{"formula": "Mg3Sc4Rh", "sg": "No. 123", "xc": "BEEF-vdW", "calculated Eg [eV]": 0.00}
{"formula": "Be4TeO3", "sg": "P-43m", "xc": "MACE-MPA-0 (machine-learned potential)", "remark": "doubtful: the cell and its end members may not have kept one structure", "mixing energy relative to BeTe and BeO in the F-43m structure [meV atom⁻¹]": 618.0}
{"formula": "ordered In0.5Al0.5P0.5Sb0.5", "sg": "No. 6", "xc": "PET-OMat-S (machine-learned potential)", "bulk elastic modulus [GPa]": 53}
{"formula": "Ga3AlAsSb3", "sg": "P3m1", "xc": "r2SCAN+SOC", "V/N [Å³ per atom]": 27.5}
{"formula": "MgZrTiO5", "sg": "No. 36", "xc": "PBEsol", "calculated Eg [eV]": 3.31}
{"formula": "SiSnO4", "sg": "Cmmm", "xc": "HISS", "calculated Eg^dir [eV]": 5.419}
{"formula": "Nb3CoAl3Si2", "sg": "P-62m", "xc": "MACE-MPA-0 (machine-learned potential)", "V/N [Å³ per atom]": 14.8}
{"formula": "Y4Sn3Ge", "sg": "Cm", "xc": "r2SCAN", "Sn–neighbour distance averaged over the 9 closest atoms [angstrom]": 3.134, "Ge–neighbour distance averaged over the 9 closest atoms [angstrom]": 3.117}
{"formula": "germanium carbide (GeC)", "sg": "No. 187", "xc": "GFN1-xTB (tight binding)", "density of states within about 0.2 eV of the Fermi energy [states/eV per atom]": 0.510, "average electron speed at the Fermi level [10⁵ m/s]": 6.751, "ΔE relative to R3m [meV atom⁻¹]": 1259}
{"formula": "Rb2LiIrBr6", "sg": "No. 164", "case": "+1.2% isotropic strain within the (11-20) plane", "xc": "rev-vdW-DF2", "V/N [Å³ per atom]": 30.3}
{"formula": "half-Heusler MgCuSn", "xc": "r2SCAN+SOC", "density of states within about 0.2 eV of the Fermi energy [states/eV per atom]": 0.335, "average electron speed at the Fermi level [10⁵ m/s]": 9.977}
{"formula": "SrCa5Te6", "sg": "No. 12", "xc": "r2SCAN", "V/N [Å³ per atom]": 33.3}